DFT results

## tetragonal Co$_{8}$In(001) (I4/mmm, No. 139), 7.1 Å slab
DFT-HSE06 results
remark: doubtful: the cells may be in different spin or electronic states, so their differences needn't come from the stated change
vacuum work function: 4.07 eV

## rhombohedral YNi$_{4}$ZnSn$_{2}$(11$\bar{2}$0) (R$\bar{3}$m, No. 166), 6.3 Å slab
r2SCAN+rVV10 results
vacuum work function: 4.44 eV

## tetragonal ZrNiSi(001) (I4/mmm, No. 139), 19.4 Å slab
DFT-PBEsol results
vacuum work function: 3.08 eV

## Sc2Zr2Ag (I4/mmm), (110) surface, 6.7 Å film
v2-sregTM results
vacuum work function: 3.45 eV

## Ta8Sn (I4/mmm), (100) surface, 19.6 Å film
r2SCAN+SOC results
vacuum work function: 4.05 eV

## HfGe2, (100) film, about 8 Å thick, with Si for the outermost Ge
DFT-r2SCAN results
vacuum work function: 4.62 eV

## tetragonal AgSnBi(100) (I4mm, No. 107), 6.7 Å slab
DFT-HSE06 results
vacuum work function: 4.08 eV

## Tb2O3 (P-3m1), (0001) surface, 5.8 Å film
PBEsol+U results
remark: doubtful: the run may have ended in a false, metastable or unconverged electronic or spin state
vacuum work function: 4.02 eV
measured: Tb2O3 (Ia-3): work function 2.1 eV (apparent, from Richardson plot, thermionic emission)

## orthorhombic YbAu$_{3}$(100) (Pmmn, No. 59), 7.4 Å slab
DFT-PBEsol results
vacuum work function: 4.05 eV

## orthorhombic ZrIrSi(100) (Pnma, No. 62), 6.5 Å slab
DFT-HSE06 results
vacuum work function: 4.68 eV

## As$_{2}$Se$_{3}$, point defect Br$_\text{Se}$ (3-fold site) in a sheet, 1 in every 27 substituted
mBEEF results
remark: doubtful
vacuum work function: 4.67 eV

## ZrSnTe4, sheet
DFT-PBEsol results
vacuum work function: 5.22 eV

## tetragonal AgIn$_{2}$Sn$_{2}$(110) (I4mm, No. 107), 11.5 Å slab
DFT-r2SCAN results
vacuum work function: 4.02 eV

## GeC (P-6m2), (11-20) surface, 6.4 Å film
r2SCAN+D3(BJ) results
vacuum work function: 4.79 eV

## orthorhombic ZrTiAs$_{2}$Te$_{2}$(100) (Imm2, No. 44), 7.2 Å slab
DFT (LDA) results
vacuum work function: 4.78 eV

## Y5P4S, (100) film, about 9 Å thick ({310} on the underlying cubic axes)
DFT-HSE06 results
vacuum work function: 3.34 eV

## rhombohedral Sc$_{2}$AsS(11$\bar{2}$0) (R$\bar{3}$m, No. 166), 13.1 Å slab
DFT-r2SCAN results
vacuum work function: 3.42 eV

## rhombohedral ScMoO$_{2}$(11$\bar{2}$0) (R$\bar{3}$m, No. 166), 10.6 Å slab
GAM results
vacuum work function: 2.33 eV

## tetragonal LaNiGeN(100) (P4/nmm, No. 129), 3.8 Å slab
DFT-r2SCAN results
vacuum work function: 2.90 eV

## monoclinic Ni$_{2}$Al$_{5}$(001) (C2/c, No. 15), 13.2 Å slab
HSE03 results
vacuum work function: 4.44 eV

## tetragonal YRh$_{2}$GaSi(100) (P4/nmm, No. 129), 4.1 Å slab
BEEF-vdW results
vacuum work function: 4.32 eV

## GeSbTe3, sheet
HSE12 results
vacuum work function: 5.16 eV

## tetragonal BaPtGa(100) (P4/nmm, No. 129), 4.6 Å slab
HSE12s results
vacuum work function: 1.99 eV

## tetragonal SrCa$_{2}$Zn$_{2}$(100) (I4/mmm, No. 139), 7.4 Å slab
r2SCAN+SOC results
vacuum work function: 2.66 eV